{"compound": "BeZnSnSiAs4", "space_group": "I-4", "method": "DFT-PBEsol", "volume per atom [Å³ per atom]": 21.7}
{"compound": "Cd5SSeTe3", "space_group": "R3m", "method": "DFT-PBEsol", "volume per atom [Å³ per atom]": 30.9}
{"compound": "YbNi4Cd", "space_group": "F-43m", "system": "biaxially strained by -1% in the (111) plane", "method": "DFT-r2SCAN", "volume per atom [Å³ per atom]": 13.7}
{"compound": "PdNi2Al", "space_group": "P4/mmm", "system": "under uniaxial strain of -1.5% in the [001] direction", "method": "DFT-r2SCAN", "volume per atom [Å³ per atom]": 12.2}